DFT results

We ran DFT-PBEsol on the omega-phase Ti(0001) surface (9.3-Å-thick slab) and found that its DOS near EF (about ±0.2 eV) is 1.077 states/eV per atom. When PdAuAl4 (R-3m, no. 166) is calculated with PW91, the DOS near EF (about ±0.2 eV) is 0.345 states/eV per atom. When neutral antisite Zr on the W sublattice (Zr(W)) in ZrWC (P3m1, no. 156) (27-atom supercell, elemental reference states) is calculated with LAK (remark: doubtful: it includes the strain energy of another functional's geometry), the formation energy E_f is -0.45 eV. We ran r²SCAN+D3(BJ) on La3Si2 (P4/mbm, no. 127) and found that its DOS near EF (about ±0.4 eV) is 0.910 states/eV per atom. When the LuReNiAl(110) surface (F-43m, no. 216) (4.4-Å-thick slab) is calculated with DFT-PBE, the work function is 2.88 eV. We ran DFT-PBE on P replacing Si (P(Si)) (site 6 of 13) in ordered Ge0.1875Si0.8125 (Cm, no. 8) (1 in every 26 substituted) and found that its substitution energy is 0.23 eV. We ran DFT-PBE on vanadium replacing Zr in Ba2ZrSnO6 (Fm-3m, no. 225) (1 in every 4 substituted) and found that its unit cell dimension a is 8.362 Å, its mean distance between the dopant and its 6 nearest neighbours is 2.007 Å and its relative change in volume per atom is -1.950 %. We ran PET-OMAD-S (machine-learned potential) on the CsI3(010) surface (Pnma, no. 62) (10.2-Å-thick slab) and found that its surface energy per unit area is 0.05 J/m^2. When a neutral Te-site vacancy (V(Te)) in rocksalt InTe (32-site supercell) is calculated with AM05, the DOS near EF (about ±0.4 eV) is 0.390 states/eV per atom. We ran DFT-PBE on HfZr2TiO8 (C222) and found that its unit cell dimension a is 5.601 Å, its b lattice parameter is 10.51 Å, its lattice parameter c is 5.607 Å, its ρ is 5.402 g cm⁻³, its mean nearest-neighbour (NN) spacing is 2.024 Å and its mean Zr–neighbor distance (6 nearest neighbors) is 2.101 Å. When a sheet of ordered In0.25Ga0.75Se (Cm, no. 8) (layer count 1) is calculated with HSE06@PBE (remark: doubtful), the ionization potential (IP) is 6.33 eV. We ran PBEsol+D3(BJ) on CsPbCl2F (Cmmm) (remark: doubtful: it includes the strain energy of another functional's geometry) and found that its mixing energy relative to CsPbF3 and CsPbCl3 in the Amm2 structure is 13.36 meV per atom. When Cd2ZnTe3 (Pm, no. 6) is calculated with rSCAN (remark: doubtful: it includes the strain energy of another functional's geometry), the formation energy is -0.54 eV atom⁻¹. We ran DFT-PBEsol on a (110) film of GaAs (thickness: approx. 8 Å) and found that its unit cell dimension a is 4.023 Å, its b lattice parameter is 5.690 Å, its mean nearest-neighbour (NN) spacing is 2.438 Å and its vertical height h between the lowest and highest atoms is 6.490 Å. When the (001) surface of SiGe (Pnma) (6.8 Å film, hydrogen-capped) is calculated with DFT-PBE, the ionization potential (IP) is 4.56 eV. We ran DFT-PBEsol on CoNiSi2 (Pmn2_1, no. 31) and found that its volume per atom is 11.6 Å³ per atom. When the (10-10) surface of WTeO6 (R-3) (7.3 Å film) is calculated with DFT-PBEsol, the ionization potential (IP) is 7.90 eV. When Yb replacing Ti (Yb(Ti)) in TiO2 (Fd-3m, no. 227) (12.5% Yb doping) is calculated with DFT-PBE, the unit cell dimension a is 8.544 Å, the mean distance between the dopant and its 4 nearest neighbours is 2.067 Å and the relative change in volume per atom is 5.443 %. We ran DFT-PBEsol on a neutral Al-site vacancy (V(Al)) in ordered Ti2In0.5Al0.5C (P-6m2, no. 187) (in-plane strain: -1.5% biaxial, plane: (0001), cell size: 32 atoms, μi = μi(pure element)) and found that its formation energy E_f is 3.07 eV. We ran DFT (LDA) on a sheet of Fe2AsCl (P4mm, no. 99) (layer count 4) (remark: doubtful) and found that its work function is 4.91 eV. We ran DFT-PBE on Ga replacing Pt (Ga(Pt)) (site 2 of 3) in IrPt3Si4 (Pm, no. 6) (16.7% Ga doping) and found that its DOS near EF (about ±0.4 eV) is 0.261 states/eV per atom. We ran rev-vdW-DF2 on HfSn3S8 (P-3m1, no. 164) and found that its theoretical Eg is 0.61 eV. When Pb replacing Cu (Pb(Cu)) in CuHFCl (R3m, no. 160) ((0001) biaxial strain ε∥ = -1% (ordered-cell indexing), 1 of 8 sublattice sites) is calculated with PBE+D3(BJ) (remark: doubtful: the moment doesn't fit the electron count, so bands are partly filled on this k-mesh), the net spin magnetization integrated over the cell is 0.778 μ_B and the highest spin moment of any atom is 0.121 μ_B. When a neutral Fe vacancy in CoFe (P21/m) (32-atom cell, Fe-rich) is calculated with DFT-PBEsol, the formation energy E_f is 1.83 eV. We ran PBE+D3(BJ) on a neutral Si self-interstitial (Si(i)) in ordered Ge2.5Si0.5N4 (I-4, no. 82) (28-atom supercell, elemental reference states) (remark: doubtful: it includes the strain energy of another functional's geometry) and found that its formation energy E_f is 5.31 eV. We ran DFT-PBEsol on the (100) surface of CdZnO2 (Pmn21) (10.2 Å film) and found that its ionization potential (IP) is 5.83 eV. We ran DFT-PBEsol on the MnP-type PdSi(001) surface (9.1-Å-thick slab) and found that its mean nearest-neighbour (NN) spacing is 2.416 Å, its film thickness (nucleus to nucleus) is 7.995 Å and its minimum interatomic distance is 2.398 Å. When ordered Hf0.5Zr0.5Ge0.5Si0.5O4 (I-4, no. 82) is calculated with DFT-PBEsol (remark: doubtful: the k-points may have missed a band edge, or a crossing of bands), the electron band mass is 1.66 m_e. We ran DFT-PBEsol on ordered Hf0.5Ti0.5Si2 (F222, no. 22) and found that its formation energy is -0.62 eV atom⁻¹. When Mo3Fe3Ge2 (Pmmm) is calculated with DFT-PBE, the volume per atom is 13.9 Å³ per atom. We ran PET-OMat-S (machine-learned potential) on Na replacing K (Na(K)) in rhombohedral KNbO3 (R3m, no. 160) (1 in every 7 substituted) and found that its substitution energy is 0.22 eV. When Ga substituting for Co in Fe2Co2PtNi3 (P4mm) (1 in 8) is calculated with DFT-PBE, the DOS near EF (about ±0.4 eV) is 0.854 states/eV per atom, the spin polarization ratio near the Fermi energy is -51.03 %, the net spin magnetization integrated over the cell is 42.59 μ_B and the highest spin moment of any atom is 2.923 μ_B.